Computed values

InAlAsSb (Pmm2) by PBE+D4 (remark: without LO-TO splitting) → ω_max(Γ) 327 cm^-1
InGaSeTe, isolated sheet by PBE0@PBE (remark: doubtful) → E_vac − E_VBM 5.60 eV